Simulation summary

We ran LAK on Sr2RuNbO6 in P4/mmm, #123 (remark: doubtful: it includes the strain energy of another functional's geometry) and found that its ΔE_f is -2.7 eV per atom.
We ran PBEsol on BaMgFeH6 in F-43m, #216 and found that its ΔE_f is -0.3 eV per atom.
We ran PBEsol on ZrNiGe2 in Immm (remark: doubtful: it includes the strain energy of another functional's geometry) and found that its ΔE_f is -0.3 eV per atom.
When Na2Co3F8 in R-3m is calculated with rev-vdW-DF2, the ΔE_f is -2.1 eV per atom.